r2SCAN gives GaAuPd2 [#123] an absorption cross section per particle volume (C_abs/V) for a small sphere immersed in water, 400 to 700 nm of 14 μm²/μm³ and an absorption cross section per particle volume (C_abs/V) for a small sphere immersed in water, 700 to 1350 nm of 2.4 μm²/μm³.
r2SCAN gives TiZrBa2N4 [#99] a valence-band hole effective mass within the ab plane of 0.46 m₀.
r2SCAN gives In4Pt3Ba [#166] a Ba 5d contribution to N(E_F) in states per eV per Ba atom of 0.42, a Pt 5d contribution to N(E_F) in states per eV per Pt atom of 0.24, an In 5s contribution to N(E_F) in states per eV per In atom of 0.082 and an In 5p contribution to N(E_F) in states per eV per In atom of 0.41.
r2SCAN gives LiCuV4O12 [C2] a total magnetic moment per atom of 0.11 μB/atom.
r²SCAN+U+rVV10 predicts that CrIn2NaCl6 [#14] has an average net Bader charge per Na atom of 0.88 e, an average net Bader charge per In atom of 0.83 e, an average net Bader charge per Cr atom of 1.68 e and an average net Bader charge per Cl atom of -0.70 e.
r2SCAN gives La6Ge3N2 [#139] a density of states at the Fermi level of 0.20 per eV per atom.
r2SCAN predicts that lanthanum oxyselenide [#139] has an O NQCC (absolute value) of 0.492 MHz, a highest pure quadrupole resonance frequency of oxygen of 0.148 MHz, a V_zz(Se) of -1.89 ×10²¹ V/m² and a (V_xx − V_yy)/V_zz at the Se site of 0.00.
r²SCAN+U gives MoCaKF6 [#163] an electron effective mass in the ab plane of 0.62 m₀ and an effective mass of electrons along the crystallographic c axis of 0.61 m₀.
r2SCAN gives Cd2CuF8 [#12] a hole eff. mass (c direction) of 1.4 m₀ and a hole effective mass perpendicular to the bc plane of 8.9 m₀.
r2SCAN predicts that GaCuPtMn [#216] has a formation energy of -0.44 eV/atom.
r2SCAN predicts that AlPt3Y2 [#194] has a formation energy of -1.25 eV/atom.
r2SCAN predicts that In3Hf4 [#191] has a density of states at the Fermi level of 0.28 per eV per atom.
r2SCAN predicts that V3NiRh4 [Pmma] has a density of states at the Fermi level of 0.74 per eV per atom.
HSE06 gives Cr2Cu5O10 [#2] a largest magnitude of the magnetisation integrated over one Cu-centred atomic sphere of 0.74 μ_B, a largest magnitude of the magnetisation integrated over one Cr-centred atomic sphere of 0.71 μ_B and a largest magnitude of the magnetisation integrated over one O-centred atomic sphere of 0.27 μ_B.
r²SCAN+SOC predicts that Al4Co3Ti8 [#115] has a magnetocrystalline anisotropy constant of -0.073 MJ/m³, a magneto-crystalline anisotropy energy E_MCA of -0.052 meV per magnetic atom and a spin contribution to the magnetization of 0.26 T.
r²SCAN+U predicts that Na3CrBO7P [#11] has an average electron effective mass of 4.00 m₀.